{"formula": "HfSSe", "sg": "P3m1, trigonal", "case": "+2% uniaxial strain along [11-20], other dimensions held", "xc": "PET-OMAD-S+D3(BJ) (machine-learned potential)", "E(ε) − E(0) [meV atom⁻¹]": 3.151, "uniaxial tensile stress (negative in compression) [GPa]": 2.376}
{"formula": "Cs2Cd2Cl3Br3", "sg": "P-6m2", "case": "+3% biaxial strain in the (10-10) plane", "xc": "PBE", "E(ε) − E(0) [meV atom⁻¹]": 4.067, "average in-plane stress (tensile positive) [GPa]": 0.680}
{"formula": "HfZrO4", "sg": "P-4m2", "case": "+1.5% shear strain between [001] and [110]", "xc": "MACE-MPA-0+D3(BJ) (machine-learned potential)", "E(ε) − E(0) [meV atom⁻¹]": 0.049, "shear stress τ [GPa]": 0.102}
{"formula": "MoO3", "case": "2D sheet, +2% biaxial strain in its plane", "xc": "PET-MAD-S 1.6 (machine-learned potential)", "E(ε) − E(0) [meV atom⁻¹]": 6.123, "average in-plane stress (tensile positive) [N/m]": 2.552}